{"compound": "molybdenum(III) sulfide", "space_group": "P21/m", "method": "GGA-PBEsol", "formation energy [eV/atom]": -0.81, "measured": "formation enthalpy = -407.1 kJ/mol (298.15 K, from regression of equilibrium data, high-temperature equilibrium data)"}
{"compound": "chalcopyrite silver aluminium diselenide", "method": "revPBE", "formation energy [eV/atom]": -0.60}
{"compound": "CsVO3", "space_group": "Pbcm", "method": "HSE", "remark": "it relaxed far from the starting structure", "formation energy [eV/atom]": -2.43}
{"compound": "Ca1 P2 Zn2", "space_group": "P-3m1", "method": "GGA-PBE", "formation energy [eV/atom]": -0.72}